Calculated properties

1. isolated Cu adatom at an Bi-alloyed B-type step edge on Cu(111) (Bi in alternate edge sites): RPBE (remark: the adatom is metastable, as it's lower once it enters or rearranges the surface; the adatom is partly embedded, or the surface buckles under it; the added element's arrangement is assumed) ΔE(terrace → step foot) -0.395 eV